Simulation summary

Compound & Symmetry & System & Functional & Remark & Result \\
\hline
Ta2NbC3 & P-3m1 & N substituting for C (next to 3 Nb and 3 Ta), 1 in 12 & DFT-PBEsol & doubtful: the k-mesh, or the interpolation on it, may be too coarse & average DOS within approximately ±0.4 eV of the Fermi level 0.307 states/eV per atom \\
WMoP3As & Cm & Se substituting for As, 25% Se & DFT-PBE & - & average DOS within approximately ±0.4 eV of the Fermi level 0.397 states/eV per atom \\
fluorite-type CoSi2 & Fm-3m & neutral Co interstitial, 24-atom cell & DFT-PBEsol & - & average DOS within approximately ±0.4 eV of the Fermi level 0.346 states/eV per atom \\
CrAs & Pnma & (010) surface, 3.6 Å film & DFT-PBE & - & average DOS within approximately ±0.4 eV of the Fermi level 0.626 states/eV per atom; near-EF spin polarization 31.43 %; largest local spin magnetic moment μ_spin 2.567 μB \\